Cu3Au-type HfIr3(110)/rhombohedral Bi2Te3(0001) interface by r2SCAN+rVV10 (remark: this method failed a lab check: work of separation) -> work of separation 2.81 J/m2
body-centered cubic Na(110)/FeB-type TiB(001) interface by r2SCAN+rVV10 -> work of separation 1.33 J/m2, shortest nearest-neighbour distance across the interface 2.79 angstrom, work function difference (Na minus TiB) -0.839 eV
cubic CuI(110)/cubic BaSnO3(110) interface by r2SCAN+rVV10 -> work of separation 0.916 J/m2, shortest nearest-neighbour distance across the interface 1.94 angstrom, interface dipole potential step ΔV 0.201 eV
hexagonal BaAgSb(0001)/rhombohedral Bi2GeTe4(0001) interface by r2SCAN+rVV10 -> work of separation 0.448 J/m2, shortest nearest-neighbour distance across the interface 3.32 angstrom, interface dipole potential step ΔV -2.32 eV
cubic CaTe(100)/cubic GaP(110) interface by r2SCAN+rVV10 -> work of separation 0.314 J/m2, shortest nearest-neighbour distance across the interface 2.79 angstrom, interface dipole potential step ΔV -0.651 eV
rhombohedral CaPdF6(01-12)/tetragonal AlInP2(100) [zincblende (110)] interface by r2SCAN+rVV10 -> work of separation 3.44 J/m2, shortest nearest-neighbour distance across the interface 1.63 angstrom, interface dipole potential step ΔV 0.612 eV
tetragonal Pt2Si(112)/monoclinic Cu2SiSe3(010) interface by r2SCAN+rVV10 (remark: this method failed a lab check: work of separation) -> work of separation 1.48 J/m2
monoclinic ScAl3N4(010) [wurtzite (11-20)]/orthorhombic GeS(100) interface, fit 2 by r2SCAN+rVV10 -> work of separation 1.14 J/m2, shortest nearest-neighbour distance across the interface 1.92 angstrom, interface dipole potential step ΔV -1.08 eV